Simulation summary

When the reaction CH3OH* → CH3* + OH* on Co/Si-terminated CoSi(100) is calculated with r2SCAN+rVV10//rev-vdW-DF2 (remark: the same calculation in rev-vdW-DF2 missed its lab check; the energy of spin polarization is rev-vdW-DF2's; the slab's lower magnetic state isn't used), the activation barrier relative to the adsorbed reactant is 1.62 eV and the TS energy vs. gas-phase reactant is 0.62 eV.

We ran r2SCAN on the Σ3 (110) twist grain boundary in bcc W and found that its maximum interstitial hole radius (hole center to nearest nucleus) is 1.96 Å.

When Sb substituting for Zn (Sb_Zn) in indium gallium zinc oxide (No. 160) (in the growth that favours it most, with chemical potentials relative to the elements of 0 eV for Sb and -0.92 eV for Zn) is calculated with r2SCAN with HSE06 band edges + a hydrogenic model with r2SCAN's band mass (remark: not checked against measurements), the energy of formation for net charge 0 with the electron chemical potential at the VBM is 1.77 eV.

We ran HSE06-D3(BJ)//r2SCAN+rVV10 on the reaction Si(nPr)(OMe)3 → Si(nPr)(OMe)2* + OMe* (Si(nPr)(OMe)3 = trimethoxy(propyl)silane) on hydroxylated m-ZrO2(-111) with 4.5 × 10¹⁴ bridging OH/cm² (1.33 nm² cell) (remark: not checked against measurements) and found that its final-state energy with products adsorbed, relative to reactants at infinite separation is -2.13 eV.

When the 108 O atoms in amorphous In-Ga oxide (In:Ga = 1:1) (defect-free, quenched sample 4) is calculated with r2SCAN (remark: such values missed their lab check; a learned potential made the glass), the mean absolute C_Q(¹⁷O) (all sites) is 4.43 MHz, the mean oxygen-17 quadrupolar coupling magnitude C_Q for the 75 atoms with 3 metal nearest neighbours is 5.12 MHz and the mean oxygen-17 quadrupolar coupling magnitude C_Q for the 31 atoms with 4 metal nearest neighbours is 2.67 MHz.

When the reaction O-[C5H15N2Si]* + MoO2Cl2 → O-MoO2Cl* + [C5H15N2Si]Cl at a full inhibitor layer of tris(dimethylamino)(methyl)silane (bound by SiMe(NMe2)3 + H* → SiC5H15N2* + C2H7N; 1.8 per nm²), less one molecule per cell, on amorphous Al2O3 with 7.2 OH/nm² (1.11 nm² cell) is calculated with HSE06-D3(BJ)//r2SCAN+rVV10 (remark: not checked against measurements; an unconfirmed saddle; one patch of a glass that a learned potential made; the slab has a lower form), the ETS relative to the separated reactants is -0.43 eV and the surface reaction barrier starting from the adsorbed state is 1.11 eV.

When 4H-SiC(0001) with 1 ML of OH atop Si, after OH-to-Cl exchange at 3.1 sites per nm² (0.98 nm² cell) is calculated with RPBE//r2SCAN+rVV10 (remark: on the hexagonally stacked one of this polytype's two terraces; r2SCAN+rVV10 missed its lab check on level shifts; the starting surface has a lower form), the E_vac(modified) − E_vac(unmodified), each relative to the potential deep in the slab is 0.38 eV.

When Zn-Si co-doped wurtzite AlN with 16.7% Zn and 16.7% Si on the cation sites ((0001) film at -2% biaxial strain, one quasi-random Al32Zn8Si8N48 cell) is calculated with LDA (remark: the same calculation in r2SCAN+rVV10 missed its lab check), the ε∞ perpendicular to c is 4.72 and the out-of-plane optical dielectric constant (parallel to c) is 5.01.

When the loss of one O atom from adsorbed CCHCHC(C)O to the Ir(211) surface, leaving CCHCHCC* and O* is calculated with optB88-vdW//rev-vdW-DF2 (remark: the same calculation in rev-vdW-DF2 missed its lab check; the barrier may be far too high, as the path may not begin at the reactant's lowest pose), the activation barrier relative to the adsorbed reactant is 1.40 eV.

When the splitting of adsorbed C2 into 2 adsorbed carbon atoms on the silicon-terminated (111) face of CoSi2 is calculated with harmonic transition-state theory on RPBE//rev-vdW-DF2 (remark: the surface itself rearranges; the saddle has no imaginary mode on a rigid slab; the barrier may be too low, as DFT didn't follow the whole path), the log10 kb (s⁻¹ per site, unit coverages) at 300 °C is 9.1.

We ran r2SCAN+rVV10 on MoCl5 adsorbed on a full inhibitor layer of trimethylamine (bound by NMe3 → C3H8N* + ½ H2; 3.3 per nm²), less one molecule per cell, on clean Mo(110) (1.54 nm² cell) and found that its minimum Cl(molecule)–Mo(surface) distance is 2.48 Å, its smallest adsorbate–substrate Mo–Mo separation is 2.54 Å, its precursor Mo height above the top non-hydrogen atom of the undisturbed layer is -1.1 Å and its net Bader charge of the adsorbed molecule is -2.09 e.

We ran r2SCAN+rVV10 on interstitial Al in trigonal Te (P3121) and found that its Q_Bader(Al), q = +3 is 1.94 e, its Q_Bader(Al), q = +1 is 1.95 e and its Q_Bader(Al), q = 0 is 1.95 e.

When the loss of one H atom from adsorbed CHOH to the Ru(10-11) surface, leaving HCO* and H* is calculated with r2SCAN+rVV10//rev-vdW-DF2 (remark: the same calculation in rev-vdW-DF2 missed its lab check), the activation barrier relative to the adsorbed reactant is 0.68 eV.

We ran PBE0-D3(BJ)//ωB97X-D3(BJ) on electron-impact dissociative attachment of TaOBr gas forming TaBr and O⁻ (remark: not checked against measurements; a ground state's spin is unsure) and found that its thermochemical reaction threshold ΔE(0 K) is 6.66 eV.

We ran PBEsol ΔSCF on r2SCAN+rVV10 geometries on a C atom (in a molecule with no bond to the surface; bonded to 3 H and C; one of 3 alike) of intact adsorbed NEt3 on amorphous SiO2 with 4.1 OH groups/nm² (coverage 0.69 per nm²) (remark: not checked against measurements; one small patch, and a learned potential made the glass; the surface is metastable, as it has a lower form; at best metastable, as a reacted form is lower) and found that its core-level C 1s binding-energy shift (relative to C bonded to 3 H and C in gaseous NEt3) is -0.06 eV.

We ran scalar-relativistic r2SCAN on a free pair of neutral silicon and titanium atoms (lowest electronic state found, spin-unrestricted) and found that its ⟨S²⟩ value at R = 0.45 Å is 2.01, its ⟨S²⟩ value at R = 0.5 Å is 2.01, its ⟨S²⟩ value at R = 0.6 Å is 2.01, its ⟨S²⟩ value at R = 0.7 Å is 2.01, its ⟨S²⟩ value at R = 0.8 Å is 6.03 and its ⟨S²⟩ value at R = 0.9 Å is 2.79.

When the gas-phase dissociation Ru(CO)2(PMe3)⁺ → Ru(CO)(PMe3)⁺ + CO is calculated with ωB97M-V//ωB97X-D3(BJ) (remark: not checked against measurements; far from the other functionals), the E_diss at 0 K is 1.40 eV.

When O on N's site in a stack of orthorhombic Hf0.5Zr0.5O2 between TiN(111) electrodes with 5.6 more O per nm² (1.1 Å inside the electrode from interface 1, at a site bonded to 6 Ti, 6.3×10¹³ per cm²) is calculated with r2SCAN (remark: one site in one model; not checked against measurements), the formation energy with EF at the electrode Fermi level, relative to O2 and N2 molecules is -1.26 eV.

When the reaction Si-N + H2O → Si-OH + H-N of one molecule with one Si-N bond in H-containing amorphous SiOCN (11 at.% H, simulated as Si40O40N18C10H14) (at one 1.76 Å bond picked as typical, with the attacked Si bonded to 2 O and 2 N, and the leaving N to 3 Si at angles of 119° and 124° to the bond) is calculated with r2SCAN+rVV10 (remark: not checked against measurements; the glass is a bond-switching model; includes a lasting rearrangement of the glass), the energy of the molecular precursor state relative to the gas-phase molecule plus the empty glass is -0.64 eV.

We ran RPBE//rev-vdW-DF2 on adsorbed SiBr2 on the Si termination of C49-TiSi2(021) (indexed with a < c < b) (remark: the same calculation in rev-vdW-DF2 missed its lab check on binding energies; some starts fell apart, so it may be short-lived) and found that its free energy of adsorption with harmonic vibrational contributions at 200 °C and 10 Pa is -0.12 eV, its free energy of adsorption with harmonic vibrational contributions at 300 °C and 10 Pa is 0.15 eV and its free energy of adsorption with harmonic vibrational contributions at 400 °C and 10 Pa is 0.41 eV.

We ran r2SCAN with HSE06 band edges on Ru in an interstitial position (Ru_i) in zinc-blende gallium arsenide (in the growth that favours it most, with chemical potentials relative to the elements of -0.43 eV for Ru) (remark: a lower state may be missing; not checked against measurements) and found that its energy of formation for net charge +2 with the electron chemical potential at the VBM is 2.53 eV, its energy of formation for net charge +1 with the electron chemical potential at the VBM is 2.77 eV, its energy of formation for net charge 0 with the electron chemical potential at the VBM is 3.34 eV, its energy of formation for net charge -1 with the electron chemical potential at the VBM is 5.12 eV, its energy of formation for net charge -2 with the electron chemical potential at the VBM is 6.64 eV and its defect formation energy E^f for a mid-gap Fermi level is 3.34 eV.

We ran r2SCAN on HSE06 geometries on F on O's site next to a vacancy of Sn in rutile SnO2 (P42/mnm) (charge -2, spin 1/2, about C1 symmetry, nucleus: Sn with 6 O at 2.02 to 2.08 Å, 2.07 Å from the atom with the most spin) (remark: the isotropic part lacks core polarization) and found that its isotropic ¹¹⁹Sn hyperfine coupling constant A_iso is 252 MHz and its anisotropic part (A∥ − a)/2 of the ¹¹⁹Sn hyperfine interaction is 5.52 MHz.

When the oxidative addition Co(CO)3(g) + CH3CH2I(g) → Co(C2H5)I(CO)3(g) is calculated with ωB97X-D3(BJ), the entropy of activation at 298 K with respect to the free reactants (doublet channel, 1 bar standard state) is -166.8 J/(mol K) and the vibrational zero-point component of Δ‡H on the doublet PES referenced to the separated reactants is -1.2 kJ mol⁻¹.

When an inhibitor layer of chlorotrimethylsilane (bound by SiMe3Cl + H* → SiC3H9* + HCl) on amorphous HfO2 with 6.7 OH/nm² (1.19 nm² cell) is calculated with r2SCAN+rVV10 (remark: this method missed its lab check on layers' densities and losses; one patch of a glass that a learned potential made), the full-layer coverage, until sites run out or further molecules gain over 0.5 eV less than the first is 2.5 molecules per nm².

When an O monovacancy (V_O) in bixbyite indium(III) oxide (in its lowest form at each charge) is calculated with DD-r2SCAN (remark: not checked against measurements), the lowest principal value of the elastic dipole tensor for q = +2, EF = E_VBM (positive = expansive) is 1.8 eV, the intermediate principal value of the elastic dipole tensor (positive = expansive) for charge state +2, Fermi level at the VBM is 4.7 eV and the elastic dipole tensor, max. principal value (q = +2, EF at VBM, > 0 for expansion) is 6.4 eV.

When an isolated pair of neutral Cl and Os atoms (lowest electronic state found, relative to the separate atoms) is calculated with scalar-relativistic r2SCAN (remark: not checked against measurements; lacks spin-orbit coupling, which matters here), the V(r = 1 Å) is 129.7 eV, the V(r = 1.1 Å) is 80.57 eV, the V(r = 1.2 Å) is 49.53 eV, the V(r = 1.3 Å) is 30.03 eV, the V(r = 1.4 Å) is 17.60 eV and the V(r = 1.5 Å) is 9.277 eV.

When gaseous InBr3(thf) (name: tribromo(tetrahydrofuran)indium) is calculated with ωB97X-D3(BJ), the widest Br–In–O angle is 100 degrees.

We ran RPBE ΔSCF on r2SCAN+rVV10 geometries on a surface Cu atom (bonded to 9 Cu, and to Cl and Si of the adsorbate; 0.1 Å above the adsorbate-free surface's top heavy atom) beside reacted SiMe2Cl2 (split into C2H6ClSi (on Cu) and Cl (on Cu)) on clean Cu(111) (coverage 1.14 per nm²) (remark: its lab check passed, but had no case like this; other products may be lower) and found that its Cu 2p3/2 core-level binding energy (CLBE, Fermi-level reference, aligned to one measured peak) is 932.66 eV and its XPS chemical shift of Cu 2p3/2 from the substrate component is -0.15 eV.

When the gas-phase reaction GaH2Cl → GaH + HCl is calculated with CCSD(T)//PBE0-D3(BJ) (remark: not checked against measurements), the single-step barrier height in enthalpy at 298 K is 222.5 kJ mol⁻¹.

We ran scalar-relativistic Hartree-Fock on a free pair of neutral strontium and zirconium atoms (lowest electronic state found, head-on collision, by centre-of-mass energy) (remark: not checked against measurements) and found that its apsis of the collision at 1 eV is 2.578 Å, its apsis of the collision at 3 eV is 2.229 Å, its apsis of the collision at 10 eV is 1.842 Å, its apsis of the collision at 30 eV is 1.518 Å, its apsis of the collision at 100 eV is 1.191 Å and its apsis of the collision at 300 eV is 0.914 Å.

We ran harmonic transition-state theory on RPBE//rev-vdW-DF2 on the cyclo[CCHCHCHCH](a) → CHCHCHCHC(a) step on a TiN(100) slab with mixed N–Ti termination and found that its log10 k_fwd (s⁻¹) at 200 °C is -8.2, its log10 k_fwd (s⁻¹) at 300 °C is -4.5, its log10 k_fwd (s⁻¹) at 400 °C is -2.0 and its lg(k_rev/s⁻¹) at 300 °C is 8.2.

When the band of the twist of SiH2 bonded to two Si (mixed with the rock of SiH3 bonded to Si; wag of SiH2 bonded to two Si; one mode per cell) at the reacting site after the step Si2H6(g) → Si2H5* + H* (at the two atoms of one dimer (bare Si and bare Si)) on Si(001)-(2×1):H surface (termination intact outside the sites involved) (2.4 nm² cell) is calculated with PBEsol (remark: not checked against measurements; the product may have lower forms), the infrared band strength per cell for out-of-plane polarisation is 6.5 km/mol.